Computed values

C₁₆H₃₆N₄NiO₄P₂S₄ (space group P1̄) by r2SCAN+rVV10 shifted to the HSE06 gap → refractive index at 589 nm in a direction 33° from the a axis 1.60, index of refraction at 44° to the b-axis for a wavelength of 589 nm 1.73, refractive index at 589 nm at 46° to the c axis 1.80
Cu12Mo3O16(SO4)5 (space group Pm) by r2SCAN shifted to the HSE06 gap → refractive index n for 589 nm light polarised nearly normal to the b–c plane 1.98, refractive index at 589 nm at 17° to the c axis 2.05, index of refraction at 16° to the b-axis for a wavelength of 589 nm 2.05
Co(IO₃)₂·4H₂O (space group P2₁/c) by r2SCAN+rVV10 shifted to the HSE06 gap → refractive index nb at 589 nm 1.73, refractive index at 589 nm in a direction 22° from the a axis 1.78, refractive index at 589 nm at 31° to the c axis 1.82
BiPbO₂I (space group Cmcm) by r2SCAN shifted to the HSE06 gap with spin–orbit coupling → index of refraction for a-polarized light (589 nm) 2.76, refractive index nb at 589 nm 2.58, refractive index n in the crystallographic c direction at λ = 589 nm 2.78
HgAg₂SiTe₃Se (space group Cm) by r2SCAN+rVV10 shifted to the HSE06 gap → refractive index at 589 nm in a direction 60° from the a axis 3.35, refractive index at 589 nm at 24° to the c axis 3.44, refractive index nb at 589 nm 3.52
CsNBr (space group P3̄m1) by r2SCAN+rVV10 shifted to the HSE06 gap → real part of the refractive index at 589 nm with the electric field perpendicular to c 1.56, refractive index n in the crystallographic c direction at λ = 589 nm 1.60
RbTlAl2Br8 (space group R-3) by r2SCAN shifted to the HSE06 gap with spin–orbit coupling → real part of the refractive index at 589 nm with the electric field perpendicular to c 1.85, refractive index n in the crystallographic c direction at λ = 589 nm 1.84
tetragonal CsPb2Br5 (space group I4/mcm) by r2SCAN+rVV10 shifted to the HSE06 gap → real part of the refractive index at 589 nm with the electric field perpendicular to c 2.29, refractive index n in the crystallographic c direction at λ = 589 nm 2.19
MnCuCsBr₆ (space group P1) by r2SCAN+U+rVV10 shifted to the HSE06 gap → index of refraction at 20° to the b-axis for a wavelength of 589 nm 2.06, refractive index at 589 nm at 50° to the c axis 2.75, refractive index at 589 nm at 44° to the c axis 2.66
GdHBr₂ (space group P6₃/mmc) by r2SCAN+rVV10 shifted to the HSE06 gap → real part of the refractive index at 589 nm with the electric field perpendicular to c 2.11, refractive index n in the crystallographic c direction at λ = 589 nm 2.04
OsTlNa₂Br₈ (space group P2/m) by r2SCAN+rVV10 shifted to the HSE06 gap → refractive index nb at 589 nm 0.73, refractive index at 589 nm in a direction 36° from the a axis 2.39, refractive index at 589 nm at 34° to the c axis 2.83
C₇H₄BrF₂NO (space group P2₁2₁2₁) by r2SCAN+rVV10 shifted to the HSE06 gap → index of refraction for a-polarized light (589 nm) 1.76, refractive index nb at 589 nm 1.74, refractive index n in the crystallographic c direction at λ = 589 nm 1.92
CoBiBa₂O₆ (space group I4/mmm) by r2SCAN+U shifted to the HSE06 gap → real part of the refractive index at 589 nm with the electric field perpendicular to c 3.04, refractive index n in the crystallographic c direction at λ = 589 nm 3.07
TiMnCs₂Te₄ (space group Fddd) by r2SCAN+rVV10 shifted to the HSE06 gap → index of refraction for a-polarized light (589 nm) 3.26, refractive index nb at 589 nm 2.60, refractive index n in the crystallographic c direction at λ = 589 nm 2.88
RuMn₂Ba₃O₉ (space group R3m) by r2SCAN+U shifted to the HSE06 gap → real part of the refractive index at 589 nm with the electric field perpendicular to c 2.46, refractive index n in the crystallographic c direction at λ = 589 nm 2.75
C14H26Cl8Cu2N4O2 (space group P-1) by r2SCAN+rVV10 shifted to the HSE06 gap → index of refraction at 52° to the b-axis for a wavelength of 589 nm 1.63, refractive index at 589 nm at 40° to the c axis 1.77, index of refraction at 38° to the b-axis for a wavelength of 589 nm 1.78
TcFrO₄ (space group I4₁/amd) by r2SCAN shifted to the HSE06 gap → real part of the refractive index at 589 nm with the electric field perpendicular to c 1.90, refractive index n in the crystallographic c direction at λ = 589 nm 1.88
PbCs₂F₆ (space group P3̄m1) by r2SCAN shifted to the HSE06 gap → real part of the refractive index at 589 nm with the electric field perpendicular to c 1.57, refractive index n in the crystallographic c direction at λ = 589 nm 1.55
Ba2CuSi2O7 (space group C2/c) by r2SCAN shifted to the HSE06 gap → refractive index nb at 589 nm 1.68, refractive index at 589 nm at 21° to the c axis 1.71, refractive index at 589 nm in a direction 40° from the a axis 1.72
NpIn₂TlO₈ (space group Cmmm) by r2SCAN shifted to the HSE06 gap → index of refraction for a-polarized light (589 nm) 2.41, refractive index nb at 589 nm 2.20, refractive index n in the crystallographic c direction at λ = 589 nm 2.35
KNa2ZrF8 (space group P2/m) by r2SCAN shifted to the HSE06 gap → refractive index at 589 nm at 6° to the c axis 1.39, refractive index nb at 589 nm 1.40, refractive index n for 589 nm light polarised nearly normal to the b–c plane 1.58
CdSO₃ (space group P2₁/c) by r2SCAN shifted to the HSE06 gap → refractive index at 589 nm at 46° to the c axis 1.80, refractive index nb at 589 nm 1.84, refractive index at 589 nm in a direction 41° from the a axis 1.86
Pb₃RaO₄ (space group P6̄2c) by r2SCAN shifted to the HSE06 gap → real part of the refractive index at 589 nm with the electric field perpendicular to c 2.36, refractive index n in the crystallographic c direction at λ = 589 nm 2.38
orthorhombic GaLiSe₂ by r2SCAN shifted to the HSE06 gap → index of refraction for a-polarized light (589 nm) 2.45, refractive index nb at 589 nm 2.42, refractive index n in the crystallographic c direction at λ = 589 nm 2.45